Computed values

SiHI2 adsorbed on Si-terminated MnP-type RhSi(011) (axes b < a < c) precovered with 10.1 F per nm² (periodic surface cell of 1.58 square nanometres) was studied in rev-vdW-DF2 (remark: the surface itself rearranges; the layer rearranges into a lower form than its reference; the layer has a lower arrangement that the search missed; may include a further rebuilding of the surface), where its nearest surface Rh distance from adsorbate Si equals 2.31 Å, its nearest surface Rh distance from adsorbate H equals 1.64 Å, its nearest surface Rh distance from adsorbate I equals 2.73 Å, its length of the longest I-Si bond within the adsorbed species equals 2.70 Å and its internal Si-H bond length of the adsorbate equals 1.76 Å.